Computed values

Task: estimate the r2SCAN result for Ag2MnGaO4 in C2/m.
Answer: heat of formation -1.41 eV per atom

Q: What does r2SCAN give for Li2NiCrO4 in Imma?
A: The heat of formation is -1.99 eV per atom.

Q: What does PBE give for GeO2 in P1, no. 1?
A: The heat of formation is -1.43 eV per atom.
In experiments on GeO2 (phase not stated), the formation enthalpy is -538 kJ/mol, or -1.86 eV/atom (298 K).

Q: What does r2SCAN give for Gd3Ni3IrGa2 in Imma, no. 74?
A: The heat of formation is -0.54 eV per atom.

Q: What does r²SCAN+rVV10 give for CsCoO2 in I-42d, no. 122?
A: The heat of formation is -1.47 eV per atom.

Task: estimate the r²SCAN+D4 result for Ge2SeS in Pm.
Answer: heat of formation -0.23 eV per atom

Q: What does PBE give for Sn2Se3 in Cmcm, no. 63?
A: The heat of formation is -0.33 eV per atom.

Q: What does r²SCAN+rVV10 give for Rb2PtBr5 in P4/mmm, no. 123?
A: The heat of formation is -1.21 eV per atom.

Q: What does PBE give for Pa2RhSb4 in P-4m2, no. 115?
A: The heat of formation is -0.63 eV per atom.

Task: estimate the r2SCAN result for Sc2Rh5AlB2 in P4/mbm, no. 127.
Answer: heat of formation -1.01 eV per atom

Q: What does r2SCAN give for Li4Ag2F11 in Amm2, no. 38?
A: The heat of formation is -2.04 eV per atom.

Q: What does r²SCAN+rVV10 give for Rb3GdBr6 in C2, no. 5?
A: The heat of formation is -2.02 eV per atom.

Task: estimate the r²SCAN+U result for Ba3FeIrO7 in I4mm, no. 107.
Answer: heat of formation -2.23 eV per atom

Q: What does r2SCAN give for Sc2MgC in P-3m1, no. 164?
A: The heat of formation is -0.44 eV per atom.

Task: estimate the r2SCAN result for NaMoNF3 in Cc, no. 9.
Answer: heat of formation -2.13 eV per atom

Task: estimate the PBE result for LuAgSn in P63mc, no. 186.
Answer: heat of formation -0.50 eV per atom